DFT results

crystal	case	functional	remark	minimum Zr-O distance between adsorbate Zr and surface O [Å]
ZrCp(NMe2)3 adsorbed on W(110), with half a layer of O in threefold hollows (2×1)	coverage 0.88 per nm², intact	rev-vdW-DF2	at best metastable, as a reacted form is lower in r2SCAN+rVV10	2.20